| compound | symmetry | case | functional | result |
|---|---|---|---|---|
| monoclinic KBaBi(BO₃)₂ (001) | #12 | against: Si | HSE06, as a correction to r2SCAN+rVV10 | ionisation potential at the HSE06 level 4.64 eV; HSE06 electron affinity 0.37 eV |
| La2AsO2 | P-3m1 | - | DFT (r2SCAN) | crystal density 6.01 g/cm³; energy above the convex hull of competing phases 118 meV/atom; cohesive energy per atom 6.15 eV per atom; electronic density of states at the Fermi level N(EF) 0.33 per eV per atom |
| Pt3Cu4 | R-3m | - | DFT (r2SCAN) | volume 13 Å³ per atom |
| tetragonal Li₂NbNi₅Sb₂ (001) | #139 | no spin | DFT (r2SCAN) | surface energy per unit area 0.3 J/m^2 |
| pyrochlore cadmium pyroantimonate | - | - | hybrid DFT (HSE06) | computed minimum direct energy gap 2.38 eV |
| monoclinic Na₂Se₂O₅ | #11 | - | hybrid DFT (HSE06) | computed minimum direct energy gap 4.05 eV; computed energy gap including spin-orbit interaction 4.00 eV |
| monoclinic Hf₉N₁₀ | #12 | - | DFT (r2SCAN) | volume 12 Å³ per atom |
| hexagonal WNiP (112̄1) | #189 | slab: large | DFT (r2SCAN) | ΔE_ads(H₂O) at the r²SCAN level -1.03 eV; ΔE_ads(NH₃) at the r²SCAN level -1.45 eV; H₂O adsorption energy minus NH₃ adsorption energy with the r2SCAN meta-GGA functional 0.42 eV |